Q: What does HSE06 hybrid DFT give for a silver-on-germanium substitution (site 4 of 4) in Ge4SSe3 in No. 4 (1 of 16 replaced) (remark: doubtful: it includes the strain energy of another functional's geometry)?
A: The substitution energy E_sub is 0.87 eV.

Task: estimate the PET-OMat-S (machine-learned potential) result for BaNi3Zn2 in No. 191.
Answer: isotropic shear modulus μ (Hill approximation) 40.04 GPa, aggregate Young's modulus Y (VRH) 103.9 GPa, elastic constant C11 129.1 GPa, elastic constant C12 54.31 GPa, elastic constant C13 61.87 GPa and elastic constant C33 158.6 GPa

Task: estimate the SCAN+rVV10 result for a neutral vacancy on the lanthanum sublattice in LaNbO4 in No. 4 (24-atom cell, μi = μi(pure element)) (remark: doubtful: it includes the strain energy of another functional's geometry).
Answer: E_form 14.58 eV

Q: What does HSE06 hybrid DFT give for Co3IrAl2Ga2 in No. 47 (remark: doubtful: the cells may be in different spin or electronic states, so their differences needn't come from the stated change)?
A: The K0 is 67 GPa.

Task: estimate the HSE06+D3(BJ) result for a two-dimensional structure of Nb3Se2 in No. 139 (1L).
Answer: calculated E_gap 0.00 eV

Task: estimate the DFT-LDA result for the (100) surface of CaPdPtGe2 in P4/nmm (6.5 Å film) (remark: doubtful: it includes the strain energy of another functional's geometry).
Answer: surface energy 1.27 J m⁻²

Task: estimate the r2SCAN meta-GGA result for CaMgW2O8 in I-4.
Answer: volume 12.0 Å³/atom

Task: estimate the rVV10 result for a two-dimensional structure of VCl3 in No. 162 (layer count 2).
Answer: magnetization M 0.50 μB/atom

Task: estimate the r2SCAN+SOC result for the (0001) facet of Ca4Pd2Au in No. 166 (d_slab = 8.1 Å).
Answer: N(E) within ~0.2 eV of EF 0.629 states/eV per atom

Task: estimate the DFT (PBEsol) result for the (010) facet of Ga2AlP2Sb in No. 8 (d_slab = 4.0 Å).
Answer: ionization energy 5.39 eV

Q: What does PBEsol+D3(BJ) give for the (11-20) facet of Al4AsSb3 in No. 156 (d_slab = 10.6 Å)?
A: The electron affinity is 3.94 eV.

Task: estimate the r2SCAN+D3(BJ) result for a two-dimensional structure of ZrSe5 in No. 63 (layer count 2).
Answer: work function 5.16 eV

Task: estimate the HSE06 hybrid DFT result for the (10-10) facet of LaCuGa in No. 189 (d_slab = 12.2 Å).
Answer: work function 2.73 eV

Q: What does DFT (PBEsol) give for a slab cut parallel to the (10-10) plane of WTi2O6 (slab thickness of about 13 Å, indexed in the ordered cell, Ti atoms nearest the surface replaced with Mo)?
A: The N(E) within ~0.2 eV of EF is 0.560 states/eV per atom, the spin polarisation in the vicinity of the Fermi level is 4.40 % and the maximum local spin moment is 0.086 μ_B.

Task: estimate the HSE06 hybrid DFT result for the (010) facet of W2CoNi in No. 12 (d_slab = 5.5 Å) (remark: doubtful).
Answer: work function 4.00 eV

Q: What does rev-vdW-DF2 give for Sc2Se3 in No. 164?
A: The K0 is 34 GPa.